Computed values

Q: What does LAK on r²SCAN geometries give for a Ga atom (bonded to 4 O; 3.71 Å from the defect) at interstitial H (charge -1; as H on metal; nearest metals In at 1.7 Å, Zn at 3.2 Å, Ga at 3.4 Å, Ga at 3.7 Å and Zn at 3.8 Å) in underdense amorphous InGaZnO₄ of density 4.75 g/cm³ (remark: such values missed their lab check; a learned potential made the glass; usually not the lowest form at this charge)?
A: The quadrupole coupling C_Q of ⁷¹Ga is 23.5 MHz.

Q: What does PBEsol give for Sn segregated at the Σ9 (114)[1-10] symmetric tilt grain boundary in bcc Mo (areal solute density 1/0.84 nm⁻²) (remark: the same calculation in r2SCAN missed its lab check)?
A: The segregation energy from a substitutional site in bulk Mo (negative if bound) (most stable site) is -1.23 eV.

Task: estimate the ωB97M-V//ωB97X-D3(BJ) result for the gas-phase dissociative electron attachment e⁻ + GeH3(NEt2) → GeH2(NEt2) + H⁻ (remark: not checked against measurements).
Answer: thermochemical threshold energy at 0 K 2.56 eV

Task: estimate the ωB97X-D3(BJ) result for gaseous SbCl2(NHMe)⁻ (doublet, anion of: dichloro(methylamido)antimony).
Answer: Hirshfeld spin population on the methylamido ligand 0.13

Task: estimate the PBEsol result for adsorbed atomic Cl on the (100) surface of Cu [Fm-3m] (unreconstructed, with the step along [011], on the vicinal (9 -1 1) surface with terraces 11.4 Å wide, one Cl per 7.6 Å of step, with Cl in the terrace's middle, bonded to 4 Cu of the terrace) (remark: converged only to about 0.04 eV).
Answer: change in the work function from the clean surface's 0.01 eV

Q: What does HISS give for Ag_{Ti} in rutile (TiO₂) (spin state with total moment 0 μB for defect charge -1 and 1 μB for defect charge -2, metastable form of the defect at charge -2) (remark: the spin is unsure; a lower electronic state was found; depends on the cell's size; such values missed their lab check)?
A: The vertical emission energy if radiative (electron capture at charge -1) is 1.37 eV and the vertical photoionization energy (electron release from charge -2) is 3.85 eV.

Q: What does ωB97M-V//ωB97X-D3(BJ) give for gaseous CHClBrI (name: bromochloroiodomethane) (remark: not checked against measurements)?
A: The adiabatic ionization energy (the cation is rearranged) is 9.55 eV, the vertical electron affinity is 0.22 eV and the adiabatic electron affinity (the anion is in loosely held pieces) is 1.50 eV.

Q: What does transition-state theory on r²SCAN+rVV10 give for tricarbonyl(trimethylenemethane)ruthenium adsorbed on a full inhibitor layer of trichloro(propyl)silane (bound by Si(nPr)Cl3 + H* → SiC3H7Cl2* + HCl; 2.6 per nm²), less one molecule per cell, on amorphous Si3N4 with 4.3 NH2 and 4.3 NH per nm² (1.16 nm² cell) (remark: not checked against measurements; one patch of a glass that a learned potential made; the slab has a lower form; with estimated vibrations)?
A: The log10 of the rate constant of molecular desorption in s⁻¹ (150 °C) is 12.7.

Task: estimate the LAK on r²SCAN geometries result for Si₃Ge (P-4m2) containing 1.5×10²¹ In atoms/cm³ in place of 12.5% of the Ge atoms (ordered alloy supercell, periodic charge-neutral doping, pristine r2SCAN lattice constants, SOC not included) (remark: not checked against measurements).
Answer: Fermi level below the valence band edge 0.381 eV and Fermi level below the conduction band edge 1.112 eV

Task: estimate the rev-vdW-DF2 result for the reaction CH3C(C)C(CH3)CHO* → CH3C(C)C(CH3)CO* + H* on Ru(10-15) (remark: this method missed its lab check).
Answer: activation barrier from the adsorbed reactant 0.57 eV

Task: estimate the ωB97X-D3(BJ) result for gaseous NbF5(AsH3)⁻ (doublet, anion of: (arsine)pentafluoroniobium).
Answer: zero-point energy 0.924 eV

Task: estimate the LAK on r²SCAN geometries result for a Ga atom (neighbours O at 1.83, 1.84, 1.86 and 1.92 Å; nearest metal Zn at 2.95 Å; 2.43 Å from the defect) at interstitial H (charge +1; as a hydroxyl; nearest metals Ga at 2.4 Å, Zn at 2.5 Å, Ga at 2.7 Å, Ga at 2.8 Å and Zn at 2.8 Å) in a-Ga-Zn-O (cation ratio Ga:Zn = 2:1) (remark: such values missed their lab check; a learned potential made the glass; the sign means little, as η is near 1).
Answer: quadrupole coupling C_Q of ⁷¹Ga 19.7 MHz and field-gradient asymmetry η 1

Task: estimate the PBEsol ΔSCF on r²SCAN+rVV10 geometries result for a C atom (in CH2; bonded to 2 H, and to O and Si of the surface) of reacted CH2 (turned into CH3O (with OH from the slab, on Si)) on hydroxylated α-quartz SiO₂(0001) (9.7 geminal OH/nm²) (adsorption density 0.70 nm⁻²) (remark: its lab check passed, but had no case like this; other products may be lower).
Answer: core-level C 1s binding energy (from the vacuum level of the adsorbate-free surface, calibrated to one measured line) 291.68 eV

Task: estimate the r²SCAN+rVV10 result for the etch step HBr(g) → Br (on 1 Zr) + H (on 1 O) (HBr splitting its H-Br bond, starting over Zr and O) on hydroxylated monoclinic ZrO2(-111), with 4.5 bridging OH per nm² (periodic slab with a lateral area of 1.33 nm²) (remark: charges from the smooth valence density).
Answer: total Bader charge of the atoms that came from the gas (with the products adsorbed) -0.09 e

Q: What does r²SCAN give for wurtzite-type Al₀.₆₇Sc₀.₃₃N containing Ti at 18.8% of cation sites and charge-balancing cation vacancies at 6.25% of cation sites (fully relaxed, single Al₂₀Sc₁₆Ti₉N₄₈ SQS, single domain) (remark: not checked against measurements)?
A: The elastic constant C11 is 273 GPa, the elastic constant C12 is 167 GPa, the elastic constant C13 is 136 GPa, the elastic constant C33 is 114 GPa and the elastic constant C44 is 118 GPa.

Task: estimate the r²SCAN on r²SCAN+rVV10 geometries result for a surface O atom (bonded to 2 Al, and to Ti of the adsorbate; 0.1 Å above the adsorbate-free surface's top heavy atom; one of 2 alike) beside reacted TiCl4 (split into Cl3Ti (on Al and O) and Cl (on Al)) on clean amorphous Al₂O₃ (adsorption density 0.90 nm⁻²) (remark: one small patch, and a learned potential made the glass; other products may be lower).
Answer: Bader charge of O (ground state) -1.48 e, Bader charge of O (with the core hole, counting its charge) -0.88 e and range of the initial-state O 1s shifts over the like atoms (highest less lowest) 0.29 eV

Q: What does rev-vdW-DF2 give for the reaction Mo(N(CH3)2)N* + H* → MoN* + HN(CH3)2* on Mo/N-terminated β-Mo2N(001) (remark: the saddle is only one stage's, and another may be higher; DFT didn't follow the whole path)?
A: The Mo-N distance in the transition state (breaking bond) is 2.37 Å, the N-H distance in the transition state (forming bond) is 1.34 Å, the magnitude of the transition state's imaginary frequency (rigid slab) is 1234 cm-1, the net Bader charge on the adsorbate in the transition state is -0.58 e and the zero-point correction to the forward barrier is 0.02 eV.

Task: estimate the rev-vdW-DF2 result for TiN(111) with a full layer of O in place of the next N layer, with adsorbed WCl₅ (coverage 1.08 per nm², reacted: split into WCl4 (unbound) and Cl (on Ti), 1 W-Cl bond opened) (remark: not checked against measurements; an idealized termination; other products may be lower).
Answer: reactive adsorption energy from the gas (negative if exothermic) -0.74 eV

Task: estimate the LAK + Boltzmann transport with a constant relaxation time result for Li2CdSn [Fm-3m] (r2SCAN structure) (remark: the same calculation in r2SCAN missed its lab check on Hall coefficients for a constant mean free path; the lattice has imaginary phonons at 295 K in one or more functionals; the mean Hall coefficient's sign depends on the scattering that is assumed).
Answer: ordinary weak-field Hall coefficient at 295 K (negative if electron-like) -0.870 ×10⁻¹⁰ m³/C

Task: estimate the HSE06 result for the As_{Si}–V_{Si} complex in diamond cubic Si (lowest-energy structure taken separately for each charge).
Answer: lowest principal value of the elastic dipole (positive if it expands the crystal) (charge +1, Fermi level at the valence band top) -17.9 eV, middle principal value of the elastic dipole (positive if it expands the crystal) (charge +1, Fermi level at the valence band top) -7.2 eV and highest principal value of the elastic dipole (positive if it expands the crystal) (charge +1, Fermi level at the valence band top) 3.8 eV

Q: What does scalar-relativistic r²SCAN give for an isolated neutral F–Re atom pair (fluorine projectile, rhenium target at rest, energies in the laboratory system, classical scattering by the repulsive branch of the lowest state identified) (remark: not checked against measurements)?
A: The nuclear stopping cross section (at 110 eV) is 53.8 eV Å², the nuclear stopping cross section (at 331 eV) is 101 eV Å², the nuclear stopping cross section (at 1102 eV) is 181 eV Å² and the nuclear stopping cross section (at 3306 eV) is 269 eV Å².

Task: estimate the r²SCAN result for heavily bismuth-doped SiGe (F-43m, 1.5×10²¹ dopant atoms/cm³ on 6.25% of the germanium sites) (ordered alloy supercell, periodic charge-neutral doping, pristine r2SCAN lattice constants, SOC not included) (remark: the same calculation in HSE06 missed its lab check; the sampled k-points may miss some valleys).
Answer: optical effective mass (undoped host with as many electrons in jellium) 0.392 m_e and unscreened plasma energy (undoped host with as many electrons in jellium) 2.27 eV

Q: What does transition-state theory on rev-vdW-DF2//r²SCAN+rVV10 give for the reaction [C2H5O]* + Ru(EtCp)2 → EtCp* + [C2H5O]Ru(EtCp) (Ru(EtCp)2 = bis(ethylcyclopentadienyl)ruthenium) at a full inhibitor layer of ethanol (bound by EtOH → C2H5O* + ½ H2; 5.4 per nm²), less one molecule per cell, on bare Co(0001) (1.47 nm² cell, gas at 10 Pa) (remark: not checked against measurements; a lower path may exist; from a constrained structure, not a true saddle; the reference layer relaxed to a lower form; with estimated vibrations)?
A: The log10 of the rate constant of the reaction from the adsorbed state in s⁻¹ (250 °C) is -23.7.

Task: estimate the RPBE-D3//r²SCAN+rVV10 result for SiF₄ adsorbate on chlorinated P2_1/c HfO₂(-111), 2.3 terminal and 6.9 bridging Cl nm⁻² (not dissociated, surface concentration 0.76E14 cm-2) (remark: not checked against measurements).
Answer: adsorption energy (negative if bound) -0.22 eV